Computed values

(Y, V) co-doped rutile TiO₂ with 1 Y and 1 V on Ti sites in 16 formula units, lowest-energy ordering found, stress-free lattice, symmetry P1, ideal rutile axes chosen so that a ≤ b, single domain, mechanically clamped response at 0 K; r2SCAN+rVV10 with PBEsol's Born charges and ε∞ (remark: this method missed its lab check; the rutile cell can't hold a distortion that may lower it; the cell is polar, so this may be a frozen ferroelectric's response; undoped rutile TiO2 comes out much too soft); isotropic average of the static dielectric tensor 168; a-axis static dielectric constant 130; b-axis static dielectric constant 134; static relative permittivity along the c axis 240
amorphous mixed oxide of indium, gallium and zinc in the atomic proportions 3:2:1, O atom (bonded to 1 In and 2 Ga; 2.62 Å from the defect) at an O vacancy with one H 2.9 Å away (charge -1; as H on metal; the missing O was bonded to 1 In, 1 Ga and 2 Zn; the metals nearest to the vacant site are Ga at 1.7 Å, In at 1.9 Å, Zn at 2.2 Å, Zn at 2.3 Å and In at 3.6 Å); HSE06 on r2SCAN geometries (remark: such values missed their lab check; a learned potential made the glass; it may ionize in a larger cell; metals trap two of the electrons, and in HSE06 such forms are almost never as stable as charge +1; the sign means little, as η is near 1); electric quadrupole coupling constant C_Q of the O-17 nucleus 4.56 MHz
O vacancy near the amorphous La₂O₃/amorphous SiO₂ interface, 0.3 Å into the amorphous SiO2 from interface 1, total charge +2, reaction: H in the O vacancy + H on a nearby anion → the vacancy + H2; HISS (remark: one path at one site in one model; the end was held apart, and is no minimum; the H2 is bound to the site; the reactants have a lower arrangement; not checked against measurements); energy difference between final and initial states, E_f − Ei 1.93 eV
amorphous mixed oxide of indium, gallium and zinc in the atomic proportions 1:1:4, Zn atom (bonded to 5 O; 3.84 Å from the defect) at interstitial H (charge -1; as H on metal; nearest metals Zn at 1.7 Å, In at 2.0 Å, Zn at 2.8 Å, In at 3.3 Å and Zn at 3.4 Å); LAK on r2SCAN geometries (remark: such values missed their lab check; a learned potential made the glass; usually not the lowest form at this charge); nuclear quadrupole coupling constant C_Q of ⁶⁷Zn -18.9 MHz
HF-dosed hydroxylated monoclinic HfO₂(1̄11) slab with 2.3 terminal and 2.3 bridging OH nm⁻² and 0.8 HF nm⁻², recoil ejection of F from the surface, F coordinated to 1 Hf of the surface and sitting 0.16 Å below the top atom, one run after a 8.036 eV kick straight out along the normal, lateral cell area 1.31 nm², 0 K; r2SCAN molecular dynamics; kinetic energy of the fluorine atom's motion normal to the surface at 6.12 fs into the trajectory 6.89 eV; kinetic energy of the fluorine atom's motion normal to the surface at 12.89 fs into the trajectory 5.51 eV; kinetic energy of the fluorine atom's motion normal to the surface at 19.12 fs into the trajectory 4.63 eV; kinetic energy of the fluorine atom's motion normal to the surface at 27.3 fs into the trajectory 3.87 eV; kinetic energy of the fluorine atom's motion normal to the surface at 36.16 fs into the trajectory 3.34 eV; kinetic energy of the fluorine atom's motion normal to the surface at 43.66 fs into the trajectory 3.03 eV
Ti2AlN in P63/mmc, Ta migration by the vacancy mechanism, on Al's site, paired with a vacancy of Al; optB86b-vdW on r2SCAN geometries (remark: not checked against measurements; activation energies built on it missed their lab check); in-plane migration barrier, (001) plane 0.87 eV; maximum saddle-point energy of the dopant-moving jumps, with the lowest dopant–vacancy pair as zero 0.83 eV
aqueous reaction of water with the SiO₂ model cluster Si(OSiH₃)(OH)₂-OSiH₃ that breaks the Si–O bond, 2 additional explicit water molecules, pure water, associative mechanism; ωB97M-V/C-PCM//B3LYP-D4 (remark: this method missed its lab check); maximum Gibbs energy rise from the reactants or any minimum to a later transition state at 25 °C 98.1 kJ/mol; log10 of the per-bond transition state theory rate in s⁻¹ at 25 °C in pure H2O -4.4
GaAs(110) with OH on every surface Ga and H on every surface As, one per atom, reaction O-H* + WF6 → O-WF5* + HF (first ligand exchange), surface cell area 1.35 nm²; r2SCAN+rVV10; difference in zero-point energy between the transition state and the adsorbed state -0.11 eV; zero-point energy correction to the transition-state energy relative to the separated reactants -0.03 eV; ΔZPE_ads before reaction 0.08 eV; ΔE_ZPE of the overall reaction, from separated reactants to separated products -0.05 eV